The band of the symmetric Mo-Cl stretch of Cl bonded to Mo (one mode per cell) at the reacting site before the step O-MoCl4* + AlMe3 → O-MoMeCl3* + AlMe2Cl (earlier: MoCl5 binds at O-H and loses Cl as HCl) on low-cristobalite SiO₂(101) (single-silanol coverage: 4.9 nm⁻²) (lateral cell size 1.6 nm²) was studied in DFT-PBEsol (remark: not checked against measurements), where its infrared intensity (per cell, field normal to the surface) equals 24 km/mol.